crystal & space group & theory & net spin moment [μB per atom] \\
\hline
ullmannite-type NiSbSe & - & DFT (r2SCAN) & 0.00 \\
CaPbTeO6 & P312 & DFT (r2SCAN) & 0.00 \\
CsCl-type CoBe & - & DFT (r2SCAN) & 0.23 \\
Sr2CuGa3 & Fmmm & DFT (r2SCAN) & 0.00 \\
MgCd7O8 & P3m1 & DFT (r2SCAN) & 0.00 \\
MgZn4S5 & I-4 & r2SCAN+rVV10 & 0.00 \\
Bi6TeO12 & R-3 & DFT (r2SCAN) & 0.00 \\
Mg2GeSiAs4 & I-4 & DFT (r2SCAN) & 0.00 \\
Ba3CaO4 & Amm2 & PBE0 & 0.00 \\
Ti(CO3)2 & Pa-3 & DFT (r2SCAN) & 0.00 \\
Bi2Se2S & Pnma & r2SCAN+rVV10 & 0.00 \\
InAl7N8 & Cm & hybrid DFT (HSE06) & 0.00 \\
TlWSbO6 & Ima2 & r2SCAN+rVV10 & 0.00 \\
LiSc2O3 & Cmmm & DFT (r2SCAN) & 0.00 \\
Ra2BaO3 & P-3m1 & DFT (r2SCAN) & 0.00 \\
pyrite-type MgSe2 & Pa-3 & hybrid DFT (HSE06) & 0.00 \\